Simulation summary

KVO₂Cl (P2₁/m); r2SCAN+U; shortest V–O distance: 1.64 angstrom; shortest V–Cl distance: 2.36 angstrom; shortest K–O distance: 2.67 angstrom
Ir₄ZnAl₃ (Pmmm); r²SCAN; shortest Ir–Al distance: 2.55 angstrom; shortest Ir–Zn distance: 2.59 angstrom
CaLa2Cu2O6 (I4/mmm); r²SCAN; shortest Cu–O distance: 1.91 angstrom; shortest La–O distance: 2.33 angstrom; shortest Ca–O distance: 2.48 angstrom
PdAg₂Au₆ (C2/m); r²SCAN; shortest Au–Au bond length: 2.77 angstrom; shortest Pd–Ag distance: 2.79 angstrom; shortest Pd–Au distance: 2.79 angstrom
Nb₃MoO₈ (Cm); r2SCAN+U; shortest Nb–O distance: 1.79 angstrom; shortest Mo–O distance: 2.04 angstrom
La₂Ni₂Zn (Cmmm); r²SCAN; shortest Ni–Ni bond length: 2.48 angstrom; shortest Ni–Zn distance: 2.72 angstrom; shortest La–Ni distance: 2.93 angstrom
MgAu₁₂Zn₆ (R3̄); r²SCAN; shortest Au–Zn distance: 2.68 angstrom; shortest Mg–Au distance: 2.92 angstrom
Rb2Cd2PdCl8 (C2/m); r2SCAN+rVV10; shortest Pd–Cl distance: 2.31 angstrom; shortest Cd–Cl distance: 2.45 angstrom; shortest Rb–Cl distance: 3.22 angstrom